Calculated properties

formula & system & functional & remark & specific surface energy (mean of both faces, relative to the crystal and free H2O at 0 K) [J/m²] & ΔE per adsorbed H₂O with respect to the clean film (negative when adsorption is favored) [eV] \\
\hline
free-standing slab model of the anatase (I41/amd) TiO₂ (100) surface containing 8 cation layers & 2×1 cell, with 7 H2O taken up on each face per 72 Å² cell & LDA on r2SCAN+rVV10 geometries & the same calculation in r2SCAN+rVV10 missed its lab check & -0.98 & -1.207 \\